First-principles data

A C atom (bonded to 3 H and C; C-C 1.53 Å; one of 2 alike) of intact adsorbed Hf(NEtMe)4 on amorphous SiO$_{2}$ with a surface OH density of 4.1 nm⁻² (adsorbed at an areal density of 0.69/nm²) was studied in HSE06 ΔSCF on r²SCAN+rVV10 geometries (remark: not checked against measurements; one small patch, and a learned potential made the glass; the surface is metastable, as it has a lower form; at best metastable, as a reacted form is lower), where its C 1s binding energy shift relative to C bonded to 3 H and one C in gas-phase Hf(NEtMe)4 equals 0.31 eV.

A Zn atom (with a share of the trapped electrons; neighbours O at 2.02, 2.10 and 2.18 Å; nearest metal Zn at 2.57 Å; 1.58 Å from the defect) at an O vacancy (charge 0; the missing O was bonded to 2 In and 2 Zn; nearest metals Zn at 1.6 Å, Zn at 1.9 Å, In at 2.1 Å, In at 2.5 Å and Ga at 3.4 Å) in amorphous mixed oxide of indium, gallium and zinc in the atomic proportions 2:1:1 was studied in HSE06 ΔSCF on r²SCAN geometries (remark: not checked against measurements; a learned potential made the glass), where its core-electron binding energy shift ΔCEBE of Zn 2p from the Zn mean in the defect-free film equals 0.18 eV.

An O atom (bonded to 4 Ga; 2.47 Å from the defect) at interstitial H (charge -1; as H on metal; nearest metals Ga at 1.6 Å, Ga at 2.8 Å, Ga at 2.9 Å, Ga at 3.0 Å and Ga at 3.2 Å) in amorphous Ga$_{2}$O$_{3}$ (a-Ga$_{2}$O$_{3}$) was studied in LAK on r²SCAN geometries (remark: such values missed their lab check; a learned potential made the glass; usually not the lowest form at this charge), where its ¹⁷O quadrupolar coupling constant C_Q equals 3.85 MHz.

Within LAK on r²SCAN geometries, a Zn atom (bonded to 4 O; 3.33 Å from the defect) at an O vacancy (charge +2; the missing O was bonded to 1 In, 1 Ga and 2 Zn; nearest metals Zn at 1.7 Å, In at 2.3 Å, Ga at 2.5 Å, Zn at 3.1 Å and Zn at 3.3 Å) in amorphous mixed oxide of indium, gallium and zinc in the atomic proportions 1:1:2 (remark: such values missed their lab check; a learned potential made the glass; includes a lasting rearrangement of the glass) is found to have a ⁶⁷Zn C_Q of -33.5 MHz.

the gas-phase dissociative ionization e⁻ + TiCl2(NMe2) → TiCl(NMe2) + Cl⁺ + 2 e⁻ was studied in r²SCAN-D4//ωB97X-D3(BJ) (remark: not checked against measurements), where its thermodynamic threshold energy at 0 K equals 18.01 eV.

Within RPBE//rev-vdW-DF2, the reaction CH2C(CH)CH* → CHC(CH)CH* + H* on Si-terminated hexagonal MoSi2(10-11) (remark: not checked against measurements) is found to have a ΔE$_{r}$ (each adsorbed species calculated separately) of 0.22 eV.

Within HSE, Y on Al's site in α-Al2O3 in R-3c (charge +1, spin 1/2, about C1 symmetry, nucleus: O with 3 Al at 1.86 to 1.95 Å and 1 Y at 2.14 Å, 2.25 Å from the atom with the most spin) is found to have an atomic p spin population ρ$_{p}$ (PAW sphere) of 0.172 electrons.

amorphous InGaZnO$_{4}$ generated with a cooling rate of 3 K/ps (pristine structure) was studied in LAK on r²SCAN geometries (remark: such values missed their lab check; a learned potential made the glass), where its ¹⁷O NMR quadrupolar coupling C_Q (mean absolute value, averaged over 7 melt-quench models) equals 3.41 MHz, its lowest per-sample mean magnitude of the ¹⁷O nuclear quadrupole coupling constant C_Q across 7 quenched samples equals 3.12 MHz, its highest per-sample mean magnitude of the ¹⁷O nuclear quadrupole coupling constant C_Q across 7 quenched samples equals 3.59 MHz, its scatter (1σ) of the mean size of the quadrupole coupling C_Q of ¹⁷O (over 7 quenched samples) equals 0.15 MHz, its mean size of the quadrupole coupling C_Q of ⁶⁷Zn (mean over 7 quenched samples) equals 22.1 MHz and its mean size of the quadrupole coupling C_Q of ⁶⁷Zn (lowest of 7 quenched samples) equals 20.9 MHz.

The etch step (*N)2(*NH)SiCl + HF(g) + H2O(g) → (*N)2(*NH)SiF + HCl(g) + H2O(g) (HF replacing Cl, with H2O as the proton's relay) on β-phase Si$_{3}$N$_{4}$ (0001) surface functionalized with NH$_{2}$ at 6.0 groups/nm² and NH at 6.0 groups/nm² (periodic slab with a lateral area of 1.50 nm²) was studied in transition-state theory on HSE06-D3(BJ)//r²SCAN+rVV10 (remark: r2SCAN+rVV10 missed its lab check on barriers), where its common logarithm of the rate coefficient in s⁻¹ for crossing the barrier from the adsorbed state at 25 °C equals -16.1, its common logarithm of the rate coefficient in s⁻¹ for crossing the barrier from the adsorbed state at 250 °C equals -3.6 and its common logarithm of the rate coefficient in s⁻¹ for crossing the barrier from the adsorbed state at 600 °C equals 3.1.

Within r²SCAN+rVV10//rev-vdW-DF2, CoI/Co(0001) (remark: the same calculation in rev-vdW-DF2 missed its lab check) is found to have a formation energy referenced to solid Co and gas-phase HI and H$_{2}$ of -1.27 eV.

SiH$_{4}$ on unterminated Si(111)-(2×2) adatom/rest-atom surface (associative (non-dissociative) adsorption at 0.65 nm⁻²) was studied in RPA@PBEsol//r²SCAN+rVV10 (remark: not checked against measurements), where its binding energy to the surface (negative if bound) equals -0.18 eV.

An ordered monolayer of the phosphonic acid C11H23O3P (R-PO(OH)2 → RPO3H* + ½ H2, R = undec-10-enyl) on clean molybdenum (110) surface (4.09 × 10¹⁴ molecules/cm², 2 per cell) was studied in optB88-vdW on rev-vdW-DF2 geometries (remark: this kind of calculation missed its lab check; such changes were mostly too negative; noisy by about 0.05 eV), where its ΔΦ equals -2.26 eV.